DFT results

orthorhombic YCu₂Al₅ (Immm, #71) | r²SCAN | nearest-neighbour Cu–Al distance: 2.40 Å | nearest-neighbour Y–Cu distance: 3.05 Å
triclinic Fe₃(P₂O₇)₂ (P1, #1) | r²SCAN+U | average net Bader charge per Fe atom: 1.87 e | average net Bader charge per P atom: 3.89 e | average net Bader charge per O atom: -1.51 e